Simulation summary

Cu2SeCl [I-42d] by DFT (r2SCAN) -> bulk modulus K 58 GPa